* rhombohedral Bi<sub>3</sub>Y<sub>8</sub>SbTe<sub>4</sub> [R-3m], selenium-on-tellurium substitution (site 1 of 2), 1 in 8: r2SCAN+D3(BJ) substitution energy -0.59 eV
* fluorite-type Sn<sub>2</sub>Pt, aluminum-on-platinum substitution, 1 in 8: OFR2 (remark: doubtful: it includes the strain energy of another functional's geometry) substitution energy 2.01 eV